Simulation summary

r²SCAN+U run on Ni19FeO20 (C2/m) finished: energy change from FM to the most stable non-FM ordering = -106 meV per magnetic atom